Simulation summary

Formula	Case	Method	Remark	O–Si bond length [Å]	Oxygen–hafnium bond distance to the adsorbate [Å]
amorphous SiO₂ bearing 2.1 trimethylsiloxy (OSiMe3) groups and 2.1 OH per nm²	surface O atom (bonded to Si, and to Hf of the adsorbate; 3.2 Å below the adsorbate-free surface's top heavy atom) beside reacted Hf(OMe)4 (turned into C4H13HfO4 (with H from the slab, on O)), θ = 0.69 nm⁻²	r2SCAN+rVV10	one small patch, and a learned potential made the glass; the surface is metastable, as it has a lower form; other products may be lower	1.59	2.08